Computed values

1. Si, Pt_Si-C_i complex, charge -1, spin 1/2, about Cs symmetry, nucleus: Si with 4 Si at 2.34 to 2.36 Å, 3.24 Å from the atom with the most spin, mean of 2 alike: HSE net spin on the atom (in its Voronoi cell) 0.032 electrons, net s spin on the atom (in its PAW sphere) 0.004 electrons, net p spin on the atom (in its PAW sphere) 0.011 electrons, net d spin on the atom (in its PAW sphere) 0.001 electrons